compound  case  theory  remark  result
polar orthorhombic (Pca21) ZrO2 with Ce on 6.25% of the cation sites  stress-free, one quasi-random Zr30Ce2O64 cell, uniform polarization reversal with the polar and spacer layers swapping roles  GGA-PBEsol  the same calculation in r2SCAN+rVV10 missed its lab check; real films switch at far lower fields  intrinsic coercive field from the path's steepest slope (forward) 8.5 MV/cm; intrinsic coercive field from the path's steepest slope (backward) 8.5 MV/cm
the reaction MoOBr4* → MoOBr3* + Br* on Si-terminated Mo3Si(110)  -  rev-vdW-DF2  this method puts whole depositions too far uphill  reaction energy (each species adsorbed separately) -0.71 eV